First-principles data

formula & symmetry & system & method & remark & result \\
\hline
2H-GaAs & - & uniaxial strain ∥ [0001]: +3.6% & GFN1-xTB (tight binding) & - & E$_{strained}$ − E$_{unstrained}$ 9.811 meV atom⁻¹; σ$_{uniaxial}$ (tensile > 0) 3.522 GPa \\
In$_7$NP$_3$As$_3$ & Imm2, #44 & - & SevenNet-l3i5+D3(BJ) (machine-learned potential) & - & arithmetic mean of the Voigt and Reuss shear moduli 27.74 GPa; modulus of elasticity (Hill average) 72.97 GPa \\
Ti$_2$IrPtSi$_4$ & Pm, #6 & - & DFT (PBEsol) & - & density of states within about 0.2 eV of the Fermi energy 0.448 states/eV per atom \\
ScGa$_2$PO$_7$ & Cm, #8 & uniaxial strain ∥ [010]: +1.5% & DFT-LDA & - & longest P–neighbour distance in the first coordination sphere 1.563 Å; average lateral strain -0.375 % \\
TiTaAlC & P$\bar{3}$m1, #164 & P$\bar{3}$m1-type order, 0% pairs of dissimilar atoms & DFT (PBE) & - & density of states within about 0.4 eV of the Fermi energy 0.328 states/eV per atom \\
Mo$_4$SSe$_7$ & P3m1, #156 & - & vdW-DF-C09 & - & orientationally averaged effective hole mass (harmonic average) 1.018 m_e \\
MgCdTe$_2$ & P$\bar{4}$m2, #115 & - & PET-OMAD-S (machine-learned potential) & - & mean atomic volume 34 Å3/atom \\
Zn$_2$SnGeO$_6$ & R3, #146 & - & rigid-ion Morse (force field) & - & mean atomic volume 10 Å3/atom \\
C15 TaCo$_2$ & Fd$\bar{3}$m, #227 & - & revTPSS & - & net spin moment 0.2 μB/atom \\
CuPbF6 & P-1 & +2.25% shear strain between [001] and [100] & DFT (PBEsol) & - & maximum local spin moment 0.763 μ_B; E$_{strained}$ − E$_{unstrained}$ 0.787 meV atom⁻¹; shear stress σ$_s$ 0.768 GPa \\
GeSi$_3$ & P3m1, #156 & - & DFT (PBE) & - & mean atomic volume 21 Å3/atom \\
Sr$_3$Hf$_2$ZrO$_9$ & P4/mmm, #123 & (001)-plane biaxial strain: -3% & r2SCAN meta-GGA & - & unit cell dimension a 3.997 Å; lattice parameter c 12.54 Å; density 7.087 g cm⁻³; average nearest-neighbour interatomic distance 2.180 Å; d$_{min}$(Hf–first shell) 1.998 Å; longest Hf–neighbour distance in the first coordination sphere 2.079 Å \\
Ca3SbPO8 & R3m & on the lattice of Ca3AsPO8 & DFT (PBEsol) & - & m$_e$* 0.46 m_e \\
Cu3Au-type HfRh$_3$ & - & (001)-plane biaxial strain: -2.4% & rev-vdW-DF2 & without LO-TO splitting & ω$_{max}$(Γ) 220 1/cm \\
HfNbO4 & #109 & - & SevenNet-l3i5 (machine-learned potential) & - & arithmetic mean of the Voigt and Reuss shear moduli 69.16 GPa; modulus of elasticity (Hill average) 187.2 GPa; elastic stiffness constant C$_{11}$ 398.0 GPa; elastic stiffness constant C$_{12}$ 52.54 GPa; elastic stiffness constant C$_{13}$ 166.2 GPa; elastic stiffness constant C$_{33}$ 359.7 GPa \\
W3P & I-42m & - & DFT (PBEsol) & - & density of states within about 0.4 eV of the Fermi energy 0.593 states/eV per atom \\